Calculated properties

Crystal; Case; Functional; Remark; Total electron-impact ionization cross section at 100 eV [Å²]; Total electron-impact ionization cross section at 200 eV [Å²]; Total electron-impact ionization cross section at 500 eV [Å²]; Total electron-impact ionization cross section at 1000 eV [Å²]
gaseous SiH3O; name: siloxy radical; binary-encounter-Bethe (BEB) theory on G0W0 levels//ωB97X-D3(BJ); not checked against measurements; 5.48; 4.37; 2.58; 1.56
gaseous nPrOH; name: 1-propanol; binary-encounter-Bethe (BEB) theory on G0W0 levels//ωB97X-D3(BJ); not checked against measurements; 10.6; 8.55; 5.07; 3.09
gaseous Si3Cl8; name: octachlorotrisilane; binary-encounter-Bethe (BEB) theory on G0W0 levels//ωB97X-D3(BJ); not checked against measurements; 33.0; 25.2; 14.3; 8.53
gaseous SbClBr2; name: dibromochloroantimony; binary-encounter-Bethe (BEB) theory on G0W0 levels//ωB97X-D3(BJ); not checked against measurements; 15.2; 11.2; 6.22; 3.68
gaseous TaClBr4; name: tetrabromochlorotantalum; binary-encounter-Bethe (BEB) theory on G0W0 levels//ωB97X-D3(BJ); not checked against measurements; 23.2; 17.5; 9.83; 5.85
gaseous NbCl4(OiPr); name: tetrachloro(isopropoxo)niobium; binary-encounter-Bethe (BEB) theory on Hartree-Fock orbitals with an ωB97M-V threshold; not checked against measurements; 23.6; 18.9; 11.1; 6.73
gaseous BCl2(dmae); name: dichloro(2-dimethylaminoethoxy)borane; binary-encounter-Bethe (BEB) theory on G0W0 levels//ωB97X-D3(BJ); not checked against measurements; 23.0; 18.3; 10.7; 6.50
gaseous CCl2BrI; name: bromodichloroiodomethane; binary-encounter-Bethe (BEB) theory on G0W0 levels//ωB97X-D3(BJ); not checked against measurements; 16.9; 12.7; 7.16; 4.26
gaseous SbOCl; name: chlorooxoantimony; binary-encounter-Bethe (BEB) theory on G0W0 levels//ωB97X-D3(BJ); not checked against measurements; 9.01; 7.03; 4.06; 2.44
gaseous SbOBr; name: bromooxoantimony; binary-encounter-Bethe (BEB) theory on G0W0 levels//ωB97X-D3(BJ); not checked against measurements; 9.69; 7.46; 4.27; 2.56
gaseous GeOF; name: fluorooxogermanium; binary-encounter-Bethe (BEB) theory on G0W0 levels//ωB97X-D3(BJ); not checked against measurements; 5.76; 4.89; 3.04; 1.89
gaseous TiCl3(OSiH3); name: trichloro(siloxo)titanium; binary-encounter-Bethe (BEB) theory on G0W0 levels//ωB97X-D3(BJ); not checked against measurements; 18.4; 14.4; 8.41; 5.08